Computed values

| Crystal | Space group | Functional | Remark | Formation energy [eV atom⁻¹] |
|---|---|---|---|---|
| β-Ni2P2O7 | - | PBEsol | - | -1.70 |
| Ni3Pt2Mn | Pmmm | TM | doubtful: it includes the strain energy of another functional's geometry | -0.11 |
| TaAsSe | P4/nmm | HSE06 | doubtful: it includes the strain energy of another functional's geometry | -0.27 |
| GeSi6C3 | R3m | r²SCAN+rVV10 | - | 0.23 |
| Ta5Ni | C2/m | r2SCAN | - | -0.02 |
| SnAg | Pm-3m | LDA | - | 0.10 |
| GeGa2S4 | I-4m2 | r2SCAN | - | -0.38 |
| Al6Co5 | Immm | r²SCAN-L | doubtful: it includes the strain energy of another functional's geometry | -0.54 |
| MnCuS2 | R-3m | PBEsol | - | -0.41 |
| Ni5Rh3 | I-4m2 | TM | doubtful: it includes the strain energy of another functional's geometry | 0.05 |
| Ti2Al2O7 | Fd-3m | BLYP | doubtful: it includes the strain energy of another functional's geometry | -2.73 |
| Pd3Ba2P3 | Immm | vdW-DF3-opt1 | doubtful: it includes the strain energy of another functional's geometry | -0.90 |